DFT results

1. amorphous WO3 with 4.1 OH/nm² (model of the native oxide on W), inhibitor layer of acetylacetone (enol) (bound by Hacac → C5H7O2* + H*), simulation cell cross-section 1.46 nm²: HSE06-D3(BJ)//r2SCAN+rVV10 (remark: r2SCAN+rVV10 missed its lab check on layers' densities and losses; one more molecule would fit; one patch of a glass that a learned potential made; this layer may not form) differential reaction energy per molecule between coverages of 0 and 0.7 nm⁻² -1.16 eV, differential reaction energy per molecule between coverages of 0.7 and 1.4 nm⁻² -0.10 eV
2. bare wurtzite ZnO(10-10), ordered monolayer of the thiol C8H18S (R-SH → RS* + H*, R = octyl, H* on a surface anion): rev-vdW-DF2 (remark: not checked against measurements; a small difference, which magnifies errors) reaction energy ΔE_r per molecule inserted into the monolayer (from 2.98 to 3.98 molecules/nm², negative if downhill) -2.2 eV, reaction energy ΔE_r per molecule inserted into the monolayer (from 3.98 to 4.47 molecules/nm², negative if downhill) -1.7 eV
3. bare Au(111), ordered monolayer of the thiol C11H24S (R-SH → RS* + ½ H2, R = undecyl): r2SCAN+rVV10 on rev-vdW-DF2 geometries (remark: not checked against measurements; without the metal adatoms that real thiolates bind; without the herringbone reconstruction; a small difference, which magnifies errors) reaction energy ΔE_r per molecule inserted into the monolayer (from 3.92 to 4.58 molecules/nm², negative if downhill) -1.5 eV, reaction energy ΔE_r per molecule inserted into the monolayer (from 4.58 to 5.49 molecules/nm², negative if downhill) -0.7 eV
4. bare Cu2O(111), ordered monolayer of the thiol C12H23F3S (R-SH → RS* + H*, R = 12,12,12-trifluorododecyl, H* on a surface anion): r2SCAN+rVV10 on rev-vdW-DF2 geometries (remark: not checked against measurements; a non-stoichiometric surface may be more stable; a small difference, which magnifies errors; at one density or more, includes a rearrangement of the surface) reaction energy ΔE_r per molecule inserted into the monolayer (from 2.15 to 3.23 molecules/nm², negative if downhill) -2.0 eV